Calculated properties

With DFT-PBEsol, we obtain for the (110) surface of Li2IrGa (F-43m) (6.3 Å film) a WF of 3.8 eV.

With optB88-vdW, we obtain for the (100) face of tungsten diphosphide (WP$_{2}$) (C2/m, no. 12) (t$_{film}$ = 14.9 Å) a WF of 4.9 eV.

In the lab, Sr (fcc, Fm-3m) shows a work function of 2.74 eV (photoelectric). With DFT-PBEsol, we obtain for body-centered cubic strontium (001) (t$_{film}$ = 11.7 Å) a WF of 2.5 eV.

With PBE+D3, we obtain for a freestanding sheet of LiSbSe$_{2}$ (P4/nmm, no. 129) (2 layers thick) a WF of 4.8 eV.

With PW91, we obtain for Nb$_{2}$TaC$_{3}$ (001) (I4/mmm, no. 139) (t$_{film}$ = 6.7 Å) a WF of 3.6 eV.

In experiments on Te (hexagonal, P3121), the work function is 4.95 eV. With HSE06+D3(BJ), we obtain for t-tellurium (0001) (t$_{film}$ = 10.0 Å) a WF of 4.7 eV.

With DFT-PBEsol, we obtain for SnCu$_{3}$ (0001) (P6$_{3}$/mmc, no. 194) (t$_{film}$ = 8.5 Å) a WF of 4.5 eV.

With DFT-PBEsol, we obtain for AgAu (10-10) (R-3m, no. 166) (t$_{film}$ = 4.2 Å) a WF of 4.8 eV.

With DFT-PBE, we obtain for PtIrO$_{4}$ (010) (Cmmm, no. 65) (t$_{film}$ = 9.7 Å) a WF of 6.3 eV.

As measured, VO2 (P21/c) has a work function of 4.81 eV. Calculations on the (100) surface of rutile VO2 (P42/mnm) (4.6 Å film) with DFT-PBE yield a WF of 5.5 eV.

Experimentally, the (110) surface of Ni (Fm-3m) has a work function of 5.04 eV (fcc, single crystal, (110) face, photoemission). Calculations on the (110) face of nickel (Ni) (Fm-3m, no. 225) (t$_{film}$ = 11.0 Å) with DFT-PBEsol yield a WF of 4.6 eV.

Calculations on a freestanding sheet of MoWSe$_{2}$Te$_{2}$ (Pmn2$_{1}$, no. 31) (3 layers thick) with r2SCAN+rVV10 (remark: doubtful) yield a WF of 4.5 eV.

Calculations on a (11-20) film of BaSi2 (about 10 Å thick, with Y for the outermost Ba) with DFT-PBEsol yield a WF of 4.3 eV.

Calculations on L10 FeNi (101) (P4/mmm, no. 123) (t$_{film}$ = 16.5 Å) with DFT-PBE yield a WF of 4.9 eV.

Calculations on CoFeSi$_{4}$ (11-20) (R-3m, no. 166) (t$_{film}$ = 7.5 Å) with DFT-PBE (remark: doubtful) yield a WF of 4.6 eV.

With DFT-PBEsol, we obtain for FeSi-type ruthenium monosilicide (001) (t$_{film}$ = 7.0 Å) a WF of 4.8 eV.

Calculations on Si$_{2}$CGe (11-20) (R3m, no. 160) (t$_{film}$ = 6.7 Å) with DFT-PBEsol yield a WF of 4.5 eV.

With DFT (LDA), we obtain for NiCo$_{3}$Si$_{2}$ (010) (P2$_{1}$/m, no. 11) (t$_{film}$ = 5.5 Å) a WF of 5.2 eV.

With DFT (LDA), we obtain for a sheet of Mo3NbV2S12 a WF of 6.2 eV.

With rev-vdW-DF2, we obtain for a (001)-cut slab of W$_{2}$Ta (roughly 14 Å in thickness, a {110} face of the cubic parent, outermost tungsten substituted with niobium) a WF of 4.9 eV.

Calculations on the (100) surface of ZrTiSi2 (Pmn21) (3.7 Å film) with DFT-PBEsol yield a WF of 4.1 eV.

Calculations on CoIr$_{2}$ (100) (Immm, no. 71) (t$_{film}$ = 4.0 Å) with DFT-PBE yield a WF of 4.7 eV.

With DFT-PBE, we obtain for Co$_{2}$VTiSi$_{2}$ (100) (Pmn2$_{1}$, no. 31) (t$_{film}$ = 5.4 Å) a WF of 4.7 eV.

Calculations on a freestanding sheet of SnGeSe$_{4}$ (P2/m, no. 10) (2 layers thick) with DFT (LDA) (remark: doubtful) yield a WF of 5.9 eV.